Simulation summary

| formula | symmetry | lab value | theory | remark | net magnetization [Bohr magnetons per atom] |
|---|---|---|---|---|---|
| Ti4AlSi7 | I-4m2, #119 | - | r2SCAN meta-GGA | - | 0.00 |
| V3Co3Ga2 | Pn-3m, #224 | - | GGA-PBEsol | - | 0.20 |
| MgAlH5 | C2221, #20 | - | r2SCAN meta-GGA | - | 0.00 |
| Cu2NiSiO5 | C2/c, #15 | - | r2SCAN+U | - | 0.00 |
| Nb2Co3Ga | P63/mmc, #194 | - | r2SCAN meta-GGA | - | 1.07 |
| tricopper silicide | P63/mmc, #194 | - | r2SCAN meta-GGA | - | 0.00 |
| Pb3SnTe4 | R-3m, #166 | - | r2SCAN+rVV10 | - | 0.00 |
| CdSnSb2 | I-42d, #122 | - | r2SCAN+rVV10 | - | 0.00 |
| orthorhombic barium bromide | Pnma, #62 | - | r2SCAN+rVV10 | - | 0.00 |
| CrP2O6 | C2/c, #15 | - | HSE06 hybrid DFT | - | 0.00 |
| HfTa2B4 | Immm, #71 | - | r2SCAN meta-GGA | - | 0.00 |
| LiNd2RuO6 | P21/c | - | r2SCAN+rVV10 | 4f moments left out | 0.00 |
| K6CuSi2O8 | P-1, #2 | - | r2SCAN+rVV10 | - | 0.00 |
| AgCuIn2S4 | I-42m, #121 | - | HSE06 hybrid DFT | - | 0.00 |
| MnNi4 | Cmmm, #65 | Ni0.8Mn0.2 (alloy): saturation moment per atom = 0.43 μB (96 K, at elevated temperature, not extrapolated to 0 K, magnetization) | r2SCAN meta-GGA | - | 1.26 |
| KNi2S2 | I4/mmm, #139 | - | r2SCAN meta-GGA | the magnetic order is undecided | 0.56 |
| MoFeSi | Pnma, #62 | - | r2SCAN meta-GGA | - | 0.00 |
| Na2SiP2 | Ibam, #72 | - | r2SCAN+rVV10 | - | 0.00 |
| rock-salt scandium monosulfide | - | - | GGA-PBEsol | - | 0.00 |
| Na2Cu5Si4O14 | P-1 | - | r2SCAN+U+rVV10 | the magnetic order is undecided | 0.12 |
| Ba4BiAsO | I4mm | - | r2SCAN+rVV10 | - | 0.00 |
| BaCaP4O12 | P21/c, #14 | - | r2SCAN+rVV10 | - | 0.00 |
| SrCaAl4O8 | P21, #4 | - | r2SCAN meta-GGA | - | 0.00 |
| K2Na2ZnP2 | R-3m, #166 | - | r2SCAN meta-GGA | - | 0.00 |